ordered GaTe<sub>0.25</sub>Se<sub>0.25</sub>S<sub>0.5</sub> (P1, no. 1) / SevenNet-0+D3(BJ) (machine-learned potential) / formation energy per atom -0.58 eV/atom
SnTaSe<sub>2</sub> (P6<sub>3</sub>/mmc, no. 194) / BEEF-vdW / formation energy per atom -0.59 eV/atom
LiS<sub>8</sub> (Cm, no. 8) / rMS-RPBEl (remark: doubtful: it includes the strain energy of another functional's geometry) / formation energy per atom 0.09 eV/atom
Li<sub>3</sub>Ti<sub>5</sub> (P4/mmm, no. 123) / r2SCAN / formation energy per atom 0.23 eV/atom
AsOF (Pnma) / LDA (remark: doubtful: it includes the strain energy of another functional's geometry) / formation energy per atom -1.75 eV/atom
ordered Cs<sub>0.5</sub>Rb<sub>0.5</sub>CuS<sub>0.5</sub>Se<sub>0.5</sub> (Amm2, no. 38) / PET-MAD-S 1.6+D3(BJ) (machine-learned potential) / formation energy per atom -0.85 eV/atom
InPd<sub>5</sub>La<sub>4</sub> (P4/mmm, no. 123) / r2SCAN+SOC / formation energy per atom -0.71 eV/atom
Rh<sub>5</sub>Ge (C2/m, no. 12) / PET-MAD-S 1.6 (machine-learned potential) / formation energy per atom -0.12 eV/atom
B<sub>5</sub>AlN<sub>4</sub>P<sub>2</sub> (R3, no. 146) / r2SCAN / formation energy per atom -0.67 eV/atom
ZrY<sub>3</sub>O (Pm-3m, no. 221) / HSE06 / formation energy per atom -1.08 eV/atom
TiBeCdSe<sub>4</sub> (I-4, no. 82) / SCAN (remark: doubtful: it includes the strain energy of another functional's geometry) / formation energy per atom -0.86 eV/atom
Ge3STe2 (Cm) / r2SCAN / formation energy per atom -0.07 eV/atom
Ti3MoCoAl5 (P4mm) / N12 (remark: doubtful: it includes the strain energy of another functional's geometry) / formation energy per atom -0.39 eV/atom
CdCsSb (P6<sub>3</sub>mc, no. 186) / r2SCAN / formation energy per atom -0.44 eV/atom
1T-PtS2 (P-3m1) / BEEF-vdW (remark: doubtful: it relaxed to a cell whose proportions differ from the given one's by over 8%) / formation energy per atom -0.37 eV/atom [observed: formation enthalpy -108.8 kJ/mol]
Al<sub>2</sub>MgN (P6<sub>3</sub>/mmc, no. 194) / PBEsol / formation energy per atom -0.43 eV/atom
TiZnCu<sub>2</sub>Te<sub>4</sub> (Aem2, no. 39) / r2SCAN / formation energy per atom -0.35 eV/atom
Sb<sub>4</sub>Te<sub>3</sub> (R-3m, no. 166) / PET-OMat-S (machine-learned potential) / formation energy per atom -0.08 eV/atom
Cd<sub>6</sub>HgS<sub>7</sub> (R3m, no. 160) / GAM (remark: doubtful: it includes the strain energy of another functional's geometry) / formation energy per atom -0.46 eV/atom
LiBiBaSSe<sub>2</sub> (Cmcm, no. 63) / PBEsol / formation energy per atom -1.22 eV/atom
ZnNa<sub>4</sub>As<sub>2</sub> (R-3m, no. 166) / vdW-DF-cx (remark: doubtful: it includes the strain energy of another functional's geometry) / formation energy per atom -0.40 eV/atom
Al<sub>2</sub>Fe<sub>9</sub>Ge (P-3m1, no. 164) / HSE06 / formation energy per atom -0.14 eV/atom
magnesium pyrovanadate (C2/m, no. 12) / r2SCAN / formation energy per atom -2.81 eV/atom [observed: Mg2V2O7 (phase not stated): formation enthalpy -2836 kJ/mol (298 K)]
ZrGe2 (I4/mmm) / r2SCAN / formation energy per atom -0.31 eV/atom
SnBaSb<sub>2</sub>O<sub>8</sub> (C2/m, no. 12) / r2SCAN / formation energy per atom -1.82 eV/atom
AlMn<sub>5</sub>Ti<sub>6</sub> (Immm, no. 71) / PBEsol / formation energy per atom -0.30 eV/atom
lithium gallium disulfide (I-42d, no. 122) / PBEsol+D3(BJ) (remark: doubtful: it includes the strain energy of another functional's geometry) / formation energy per atom -1.13 eV/atom
Rb2TlAuH6 (Fm-3m) / HSE06 (remark: doubtful: it includes the strain energy of another functional's geometry) / formation energy per atom 0.03 eV/atom
C<sub>10</sub>H<sub>4</sub>Cl<sub>2</sub>N<sub>4</sub>S<sub>4</sub> (P2<sub>1</sub>/c, no. 14) / rVV10 / formation energy per atom 0.04 eV/atom
TiTaO4 (P21/c) / MACE-MPA-0 (machine-learned potential) / formation energy per atom -3.02 eV/atom
SnIn<sub>7</sub>Pt<sub>4</sub>Rh<sub>2</sub> (Pm, no. 6) / r2SCAN / formation energy per atom -0.45 eV/atom
Cu<sub>3</sub>Mo<sub>2</sub> (P4/nmm, no. 129) / HSE06 (remark: doubtful: it includes the strain energy of another functional's geometry) / formation energy per atom 0.28 eV/atom